Computed values

[DFT-r2SCAN] cubic indium oxide, V_O–N_O center, overall spin moment 1 μB when the defect charge is +2, 0 μB when it is +1, metastable arrangement when it is +2 (remark: one charge is never the lowest (negative U); this method missed its lab check): (+1/+2) charge transition level above the VBM = 0.23 eV, (+1/+2) charge transition level below the CBM = 1.44 eV
[DFT-HSE06] rhombohedral lanthanum aluminate (#167), Cr_Al, ground-state structure at each charge state q (remark: not checked against measurements): (0/+1) charge transition level above the VBM = 1.45 eV
[DD-RSH-CAM] cubic ordered In₀.₂₅Al₀.₇₅As (#215), Taᵢ, ordered phase of the alloy (remark: a lower state may be missing; spin-orbit coupling matters here, and is left out; less sure for a partly filled d or f shell; this method missed its lab check): (+1/+2) charge transition level above the VBM = 1.19 eV, (+1/+2) charge transition level below the CBM = 1.06 eV, (0/+1) charge transition level above the VBM = 1.62 eV, donor ionization energy (0/+1) = 0.63 eV, acceptor ionization energy (-1/0) = 2.09 eV, (-1/0) charge transition level below the CBM = 0.17 eV
[DFT-r2SCAN] C (Fd-3m), Mg on C's site next to interstitial H, net spin 2 μB at charge +1 and 1 μB at charge 0 (remark: this method missed its lab check): (0/+1) charge transition level above the VBM = 0.78 eV, donor ionization energy (0/+1) = 3.58 eV